{"compound": "Si dangling bond back-bonded to two Si and one O near the HfO₂/Si(001) interface", "system": "0.6 Å into the Si from interface 2, the lower (001) face of Si against HfO2, total charge 0, reaction: among the atoms of Si-F + H2O, a step that breaks Si-F, Hf-O, O-Hf, Hf-O and O-H and forms Si-O, O-Hf, O-H, Hf-F and Hf-O", "method": "HISS", "remark": "one path at one site in one model; an end point may not be fully relaxed; not checked against measurements", "initial-state energy relative to the isolated neutral passivated site and gas-phase H₂O [eV]": -0.92}
{"compound": "near-interface Ge dangling bond backed by three Ge, HfO₂ on Ge(001)", "system": "0.7 Å into the Ge from interface 2, the lower (001) face of Ge against HfO2, total charge 0, reaction: Ge-H + H2O → Ge-OH + H2", "method": "r2SCAN+rVV10", "remark": "one path at one site in one model; may include a change elsewhere in the stack; not checked against measurements", "initial-state energy relative to the isolated neutral passivated site and gas-phase H₂O [eV]": -0.60, "energy of the transition state with respect to a lone neutral passivated site and a free H₂O molecule [eV]": 0.78, "ΔE of the final state (reference: passivated site alone at q = 0 and free H₂O) [eV]": -0.86}